Computed values

r²SCAN gives the (20-25) surface of Ca2Pt3O8 (calcium platinum oxide) (R-3m, #166) (top layer Ca, then O) a Ca surface-atom displacement along the outward normal, referenced to the slab center of -0.33 Å.
r²SCAN+rVV10 gives the (331) surface of Cs2TaCl6 (cesium tantalum chloride) (Fm-3m, #225) (top layer 2 Cl, then CsCl) a Cl surface-atom displacement along the outward normal, referenced to the slab center of 0.05 Å.
r²SCAN predicts that the (001) surface of insoluble anhydrite (CaSO4) (top layer O, then CaSO2) has an O surface-atom displacement along the outward normal, referenced to the slab center of 0.00 Å.
r²SCAN predicts that the (101) surface of ThCo2Sn2 intermetallic (P4/nmm, #129) (top layer Th, then CoSn) has a Th surface-atom displacement along the outward normal, referenced to the slab center of -0.39 Å.
r²SCAN predicts that the (130) surface of Ta4SiC2 (Cmcm) (ending in Si over Ta) has a Si surface-atom displacement along the outward normal, referenced to the slab center of 0.18 Å.
r²SCAN+rVV10 predicts that the (001) ordered GeSe0.75S0.25 surface (P-1, #2) (top layer Ge, then Ge and 2 Se) has a Ge surface-atom displacement along the outward normal, referenced to the slab center of -0.04 Å.
r²SCAN predicts that the (101) xenotime YbPO4 surface (top layer Yb, then 2 O) has an Yb surface-atom displacement along the outward normal, referenced to the slab center of -0.29 Å.
r²SCAN predicts that the (010) surface of wolframite-type ScTaO4 (P2/c) (ending in 2 O over Sc) has an O surface-atom displacement along the outward normal, referenced to the slab center of 0.02 Å.
r²SCAN gives the (100) TiNiSi-type AlPdY surface (top layer Y, then Al) an Y surface-atom displacement along the outward normal, referenced to the slab center of -0.20 Å.
r²SCAN+rVV10 predicts that the (001) GdCsSiS4 surface (P212121, #19) (top layer Cs, then S) has a Cs surface-atom displacement along the outward normal, referenced to the slab center of -0.18 Å.
r²SCAN+rVV10 gives the (010) surface of Ca2SbF (Cmce) (ending in F over Ca) a F surface-atom displacement along the outward normal, referenced to the slab center of -0.16 Å.
r²SCAN+U predicts that the (100) BiMnO5As surface (P-1, #2) (top layer BiO, then O) has a Bi surface-atom displacement along the outward normal, referenced to the slab center of -0.15 Å and an O surface-atom displacement along the outward normal, referenced to the slab center of -0.03 Å.
r²SCAN gives the (100) surface of Mn5Si2 (manganese silicide) (P41212, #92) (top layer Mn, then Si) a Mn surface-atom displacement along the outward normal, referenced to the slab center of 0.08 Å.
r²SCAN+rVV10 predicts that the (102) InSbSe3 surface (Pnma, #62) (top layer Se, then InSbSe) has a Se surface-atom displacement along the outward normal, referenced to the slab center of -0.10 Å.
r²SCAN+rVV10 predicts that the (100) surface of Ba2TiS4 (barium titanium sulfide) (Pnma, #62) (top layer Ba, then 2 S, S, Ti and BaS) has a Ba surface-atom displacement along the outward normal, referenced to the slab center of -0.22 Å.
r²SCAN+rVV10 gives the (100) MgN3H13B2 surface (P21/c, #14) (top layer a half-occupied layer of H, then N) a H surface-atom displacement along the outward normal, referenced to the slab center of 0.22 Å.